Simulation summary

[DD-RSH-CAM] AlN (aluminum nitride), Na-for-Al substitution (NaAl): zero phonon line (electron capture at charge -1) = 3.87 eV, relaxation energy (electron capture at charge -1) = 0.88 eV, mean phonon energy (electron capture at charge -1) = 79 meV, lower bound on the Huang Rhys factor (electron capture at charge -1) = 11.2, classical barrier to nonradiative capture (electron capture at charge -1) = 2.54 eV, emission peak if radiative (electron capture at charge -1) = 2.99 eV
[r²SCAN with HSE06 band edges] GaBaF5 (space group P2_12_12_1, No. 19), F monovacancy (VF), site 4a: 0.12 0.65 0.17 (remark: further charges may be stable): zero phonon line (hole capture at charge -1) = 6.44 eV, relaxation energy (hole capture at charge -1) = 2.38 eV, mean phonon energy (hole capture at charge -1) = 41 meV, lower bound on the Huang Rhys factor (hole capture at charge -1) = 58.5, classical barrier to nonradiative capture (hole capture at charge -1) = 1.73 eV, emission peak if radiative (hole capture at charge -1) = 4.06 eV
[r²SCAN with HSE06 band edges] α-quartz SiO2 (space group P3221), interstitial N (remark: further charges may be stable): zero phonon line (hole capture at charge -1) = 4.73 eV, relaxation energy (hole capture at charge -1) = 2.19 eV, mean phonon energy (hole capture at charge -1) = 73 meV, classical barrier to nonradiative capture (hole capture at charge -1) = 0.73 eV, emission peak if radiative (hole capture at charge -1) = 2.53 eV, emission width at 300 K (hole capture at charge -1) = 1.00 eV
[r²SCAN with HSE06 band edges] KS2O3 (potassium tetrathionate) (space group Cc, No. 9), S monovacancy (VS), site 4a: 0.38 0.14 0.84 (remark: further charges may be stable): zero phonon line (hole capture at charge -1) = 3.64 eV, relaxation energy (hole capture at charge -1) = 2.30 eV, mean phonon energy (hole capture at charge -1) = 35 meV, lower bound on the Huang Rhys factor (hole capture at charge -1) = 65.7, classical barrier to nonradiative capture (hole capture at charge -1) = 0.20 eV, emission peak if radiative (hole capture at charge -1) = 1.35 eV